Simulation summary

- Nb<sub>6</sub>GaGe in Pm-3: r2SCAN+rVV10 (remark: doubtful: it includes the strain energy of another functional's geometry) Nb<sub>3</sub>Ge–Nb<sub>3</sub>Ga mixing energy (Pm-3n endmembers as reference) -0.196 meV per atom